First-principles data

Task: estimate the transition-state theory on rev-vdW-DF2//r²SCAN+rVV10 result for the reaction Si(SiH3)4(g) → Si(SiH3)3* + SiH3* (dissociative adsorption) at the two atoms of one dimer (bare Si and bare Si) on Si(001) 2x1 (rest of the surface covered with Cl) (A_cell = 2.36 nm²) (remark: r2SCAN+rVV10 missed its lab check on barriers).
Answer: log10 of the rate constant of crossing the barrier in s⁻¹ (from the adsorbed state, 400 °C) 5.2, log10 of the rate constant of crossing the barrier in s⁻¹ (from the adsorbed state, 600 °C) 7.0, log10 of the rate constant of crossing the barrier in s⁻¹ (from the adsorbed state, 800 °C) 8.2 and log10 of the rate constant of crossing the barrier in s⁻¹ (from the adsorbed state, 1000 °C) 9.0

Task: estimate the transition-state theory on HSE06-D3(BJ)//r²SCAN+rVV10 result for the reaction Cl* + H* → HCl(g) (recombinative desorption) at neighbouring atoms of two dimers in one row (Si-Cl and Si-H) on otherwise hydrogen-terminated Ge(001) 2x1 surface whose outermost substrate layer is Si (in-plane supercell area 2.56 nm²) (remark: r2SCAN+rVV10 missed its lab check on barriers; a state with two lone dangling bonds may have a lower, spin-polarized form; the products lie above the transition state; the saddle may be that of another motion).
Answer: log10 of the rate constant of crossing the barrier in s⁻¹ (300 °C) -11.5, log10 of the rate constant of crossing the barrier in s⁻¹ (400 °C) -7.8 and log10 of the rate constant of crossing the barrier in s⁻¹ (500 °C) -5.0

Q: What does transition-state theory on HSE06-D3(BJ)//r²SCAN+rVV10 give for the reaction SiH2* → SiH* + H* (decomposition of an adsorbed fragment; the group's H moves to a surface Ge atom that is bonded to its site) bridging neighbouring atoms of two dimers in one row (Ge and Ge) on otherwise clean Ge(001)-2×1, strained by +1.5% in its plane (2.64 nm² cell) (remark: r2SCAN+rVV10 missed its lab check on barriers; a state with two lone dangling bonds may have a lower, spin-polarized form)?
A: The log10 of the rate constant of crossing the barrier in s⁻¹ (300 °C) is 4.5, the log10 of the rate constant of crossing the barrier in s⁻¹ (400 °C) is 5.8 and the log10 of the rate constant of crossing the barrier in s⁻¹ (500 °C) is 6.7.

Task: estimate the transition-state theory on HSE06-D3(BJ)//r²SCAN+rVV10 result for the reaction N-H* + MoCl5 → N-MoCl4* + HCl (first ligand exchange) on β-Si₃N₄(0001) surface with 6.0 NH₂/nm² and 6.0 NH/nm² (in-plane supercell area 1.50 nm²) (remark: r2SCAN+rVV10 missed its lab check on barriers; a lower path may exist).
Answer: log10 of the rate constant of crossing the barrier in s⁻¹ (from the adsorbed state, 100 °C) 9.9, log10 of the rate constant of crossing the barrier in s⁻¹ (from the adsorbed state, 200 °C) 10.3, log10 of the rate constant of crossing the barrier in s⁻¹ (from the adsorbed state, 300 °C) 10.5 and log10 of the rate constant of crossing the barrier in s⁻¹ (from the adsorbed state, 400 °C) 10.7